Simulation summary

manganese chloride [C2/m], +1.5% shear strain between [100] and [010] | rev-vdW-DF2 | average distance from each atom to its closest neighbor: 2.514 angstrom | shortest bond length from Cl to its first coordination sphere: 2.514 angstrom | largest Cl–ligand distance in the first coordination shell: 2.530 angstrom
NbNiAl2 intermetallic [I-4m2], +2% uniaxial strain along [100] | revTPSS | theoretical energy band gap: 0.00 eV
ScGaN2 [P3m1], -2% biaxial strain in the (11-20) plane | PET-OMAD-S (machine-learned potential) | V/N: 12.5 Å^3/atom
aluminum nitride, -1.6% uniaxial strain along [11-20] | PBE+D3(BJ) | hole effective mass mh* harmonically averaged over directions: 0.631 m_0 | energy relative to the unstrained structure: 2.646 meV atom⁻¹ | uniaxial stress (+ tensile, − compressive): -5.144 GPa